First-principles data

a tunnelling model on HSE06 with spin–orbit coupling gives B for Si in plane 3 (site 1, with 4 Si as neighbours) at a contact of amorphous Ni0.50Si0.50 on Si, sample 4 a log10 of the specific contact resistivity in Ω·cm² of -9.43.